At the HSE06 level, nickel interstitial migration in 4H-silicon carbide (path: the lowest for long-range travel within one plane, charge 0) (remark: not checked against measurements) shows an activation energy for migration of 1.81 eV, a ΔVm (> 0 if the migration barrier rises under compression) of 4.8 Å3, a strain derivative of the migration barrier for biaxial strain in the (001) plane (tensile positive) of -36 meV/%, a lowest (signed) strain coefficient of the migration energy among orientations, under uniaxial tension along [100] of -62 meV/% and a maximum strain derivative of the migration barrier over orientations, uniaxial stress along [100] (tensile strain positive) of 10 meV/%.
According to HSE06-D3//r2SCAN+rVV10, GaMe3 adsorbed on GaN(0001), with OH on three in four of the top Ga atoms and H2O on the rest (molecular adsorption, coverage 0.95 nm⁻²) (remark: not checked against measurements; the slab has an unscreened polarization field; the surface is metastable, as it has a lower form; a bond of the surface opens) has an adsorption energy, negative when adsorption is favourable of -0.87 eV.
According to rev-vdW-DF2, the reaction AlH(N(CH3)3)* → AlH* + N(CH3)3* on Al-terminated γ-TiAl(110) has a transition-state Al–N bond length for the bond being broken of 2.86 Å, a TS imaginary mode frequency with a frozen slab (absolute value) of 29 cm⁻¹, a net charge on the adsorbate at the saddle point (Bader partitioning) of -0.11 e and a ZPE correction to Ea,fwd of -0.05 eV.
According to r2SCAN ΔSCF, an In atom (with a share of the trapped electrons; neighbours O at 2.14, 2.18, 2.39 and 2.49 Å; nearest metal In at 3.20 Å; 1.79 Å from the defect) at an O vacancy (charge 0; the missing O was bonded to 3 In; nearest metals In at 1.8 Å, In at 1.8 Å, In at 3.0 Å, In at 3.2 Å and In at 3.5 Å) in amorphous multicomponent oxide with In, Ga and Zn cations in a mole ratio of 10:1:1 (remark: not checked against measurements; a learned potential made the glass) has an In 3d core-level shift (CLS) from the mean In binding energy in the pristine film of -0.38 eV.
According to rev-vdW-DF2, CH3CH(CH3)OH* → CH3CH(CH2)OH* + H* on Ru(0001) (remark: not checked against measurements) has a ΔE_rxn (species adsorbed separately) of -0.24 eV.
At the r2SCAN+rVV10 level, Si on Zn's site in ZnTe [F-43m] shows an unpaired-spin count for q = +2 of 0.0, an unpaired-spin count for q = +1 of 1, an unpaired-spin count for q = 0 of 0.0, an unpaired-spin count for q = -2 of 0.0 and an on-site magnetic moment of Si in the +1 charge state, integrated over the PAW sphere of 0.17 Bohr magnetons.
According to HSE06, the point defect Al_{Si} in hafnon (hafnium silicate) (charge +1, spin 1, about C2 symmetry, nucleus: O with 1 Al at 1.79 Å and 2 Hf at 2.19 to 2.36 Å, with the most spin, mean of 2 alike) (remark: a lower, rearranged state exists) has a principal component of A(¹⁷O) with the smallest absolute value of 36.9 MHz, a ¹⁷O HFC principal value Aii (second largest in magnitude) of 39.2 MHz, a principal component of A(¹⁷O) with the largest absolute value of -147 MHz and a core correction A1c to the ¹⁷O Fermi-contact hyperfine coupling of 52.7 MHz.
According to rev-vdW-DF2 on r2SCAN+rVV10 geometries, one O2 molecule on free-standing pristine graphene (remark: r2SCAN+rVV10 missed its lab check on the few such cases measured) has a ΔE_ads in the physisorption well (negative when bound) of -0.121 eV.
At the RPBE//rev-vdW-DF2 level, the reaction H2* + F* → HF* + H* on Ru/Si-terminated CsCl-type RuSi(110) shows a reaction barrier referenced to the separately adsorbed reactants of 1.04 eV.
According to RPBE//r2SCAN+rVV10, the reaction GeH3* + H* → GeH2* + H2(g) (elimination from an adsorbed fragment; the group's H leaves with the other site's H) at neighbouring atoms of two dimers in one row (Si-GeH3 and Si-H) on H-terminated Si(001)-(2×1) except at the reaction site (2.36 nm² slab cell) (remark: not checked against measurements) has a ΔE_rxn (separated products) of 0.90 eV, a reaction energy to the adsorbed products, before desorption of 0.95 eV and an E_des of the gaseous product of -0.06 eV.
At the r2SCAN+rVV10 level, InMe3 adsorbed on α-quartz SiO2(0001) with 9.7 geminal silanols per nm² (coverage 0.70 per nm², intact) (remark: this method missed its lab check) shows an adsorption energy, negative when adsorption is favourable of -0.79 eV.
According to rev-vdW-DF2 on r2SCAN+rVV10 geometries, the reaction Al-O + NH3 → Al-NH2 + H-O of one molecule with one Al-O bond in amorphous Al2O3 (at the bond with the lowest transition state found) (remark: barely checked against measurements; a learned potential made the glass; probably about 0.2 eV too low, to judge by coupled cluster on molecules; the search is unsure in glasses with a metal; the molecule may have easier ways to react) has a reaction barrier measured from the molecule's most stable state beside the bond of 0.75 eV.